{"compound": "Sc₃MgC₄", "space_group": "Immm, No. 71", "method": "r²SCAN", "absorption cross section per particle volume (C_abs/V) for a small sphere immersed in water, 400 to 700 nm [μm²/μm³]": 23, "absorption cross section per particle volume (C_abs/V) for a small sphere immersed in water, 700 to 1350 nm [μm²/μm³]": 8.7}